DFT results

Task: estimate the HSE06 on r²SCAN geometries result for SiGe (space group F-43m) doped with Al to 1.5×10²¹ cm⁻³ (6.25% substitution of Ge) (ordered alloy, neutral dopants in a periodic supercell, undoped r2SCAN lattice parameters, without SOC) (remark: not checked against measurements).
Answer: hole–dopant scattering potential (rms matrix element × cell volume) for states 0.80 Å⁻¹ apart and 0.36 eV from the band edge 82 eV Å³

Task: estimate the r²SCAN on r²SCAN+rVV10 geometries result for Nb-doped 2H-WSe2 (P63/mmc) with 3.12% of W sites substituted (5.0×10²⁰ cm⁻³) (layered bulk, neutral dopants in a periodic supercell, undoped r2SCAN+rVV10 lattice parameters, without SOC) (remark: not checked against measurements).
Answer: hole–dopant scattering potential (rms matrix element × cell volume) for states 0.95 Å⁻¹ apart and 0.27 eV from the band edge 32 eV Å³

Q: What does LAK on r²SCAN+rVV10 geometries give for P-doped 2H-MoS2 (P63/mmc) with 1% of S sites substituted (3.7×10²⁰ cm⁻³) (layered bulk, neutral dopants in a periodic supercell, undoped r2SCAN+rVV10 lattice parameters, without SOC) (remark: not checked against measurements)?
A: The hole–dopant scattering potential (rms matrix element × cell volume) for states 0.46 Å⁻¹ apart and 0.31 eV from the band edge is 130 eV Å³.

Q: What does r2SCAN give for cubic SiC (3C, F-43m) with 3.12% of the silicon atoms replaced by gallium (1.5×10²¹ cm⁻³) (periodic charge-neutral doping, pristine r2SCAN lattice constants, SOC not included) (remark: not checked against measurements)?
A: The hole–dopant scattering potential (rms matrix element × cell volume) for states 0.72 Å⁻¹ apart and 0.16 eV from the band edge is 42 eV Å³.

Task: estimate the TASK on r²SCAN+rVV10 geometries result for 2H-WSe2 (P63/mmc) with Ta on 3.12% of the W sites (5.0×10²⁰ cm⁻³) (bulk layered crystal, periodic array of neutral dopants, at the undoped r2SCAN+rVV10 lattice, no spin-orbit coupling) (remark: not checked against measurements).
Answer: hole–dopant scattering potential (rms matrix element × cell volume) for states 0.95 Å⁻¹ apart and 0.27 eV from the band edge 49 eV Å³

Task: estimate the TASK on r²SCAN geometries result for GaAs (space group F-43m) doped with 6.9×10²⁰ cm⁻³ C occupying 3.12% of the As sublattice (periodic charge-neutral doping, pristine r2SCAN lattice constants, SOC not included) (remark: not checked against measurements).
Answer: hole–dopant scattering potential (rms matrix element × cell volume) for states 0.55 Å⁻¹ apart and 0.27 eV from the band edge 49 eV Å³

Q: What does LAK on r²SCAN+rVV10 geometries give for 2H-WS2:Nb (P63/mmc, 12.5% W-site substitution, [Nb] = 2.3×10²¹ cm⁻³) (layered bulk, neutral dopants in a periodic supercell, undoped r2SCAN+rVV10 lattice parameters, without SOC) (remark: not checked against measurements)?
A: The hole–dopant scattering potential (rms matrix element × cell volume) for states 1.14 Å⁻¹ apart and 0.96 eV from the band edge is 83 eV Å³.

Task: estimate the LAK on r²SCAN geometries result for InAs (space group F-43m) doped with 2.8×10²⁰ cm⁻³ C occupying 1.56% of the As sublattice (periodic dopant array, charge state q = 0, cell fixed to the undoped r2SCAN+rVV10 lattice, no SOC) (remark: not checked against measurements).
Answer: hole–dopant scattering potential (rms matrix element × cell volume) for states 0.45 Å⁻¹ apart and 0.17 eV from the band edge 13 eV Å³

Task: estimate the LAK on r²SCAN+rVV10 geometries result for 2H-MoS2:Ta (P63/mmc, 12.5% Mo-site substitution, [Ta] = 2.3×10²¹ cm⁻³) (layered bulk, neutral dopants in a periodic supercell, undoped r2SCAN+rVV10 lattice parameters, without SOC) (remark: not checked against measurements).
Answer: hole–dopant scattering potential (rms matrix element × cell volume) for states 1.14 Å⁻¹ apart and 0.90 eV from the band edge 68 eV Å³

Q: What does HSE06 on r²SCAN geometries give for GaN:Mg (P6_3mc, N_Mg = 9.2×10²⁰ cm⁻³, substitutional on 2.08% of the Ga sublattice) (periodic charge-neutral doping, pristine r2SCAN lattice constants, SOC not included) (remark: not checked against measurements)?
A: The hole–dopant scattering potential (rms matrix element × cell volume) for states 0.61 Å⁻¹ apart and 0.17 eV from the band edge is 32 eV Å³.

Q: What does HSE06 on r²SCAN geometries give for InP (space group F-43m) doped with 6.1×10²⁰ cm⁻³ Si occupying 3.12% of the P sublattice (periodic dopant array, charge state q = 0, cell fixed to the undoped r2SCAN+rVV10 lattice, no SOC) (remark: not checked against measurements)?
A: The hole–dopant scattering potential (rms matrix element × cell volume) for states 0.53 Å⁻¹ apart and 0.23 eV from the band edge is 120 eV Å³.

Q: What does r2SCAN give for SiGe (space group F-43m) doped with 7.3×10²⁰ cm⁻³ In occupying 3.12% of the Ge sublattice (ordered alloy, neutral dopants in a periodic supercell, undoped r2SCAN lattice parameters, without SOC) (remark: not checked against measurements)?
A: The hole–dopant scattering potential (rms matrix element × cell volume) for states 0.57 Å⁻¹ apart and 0.34 eV from the band edge is 110 eV Å³.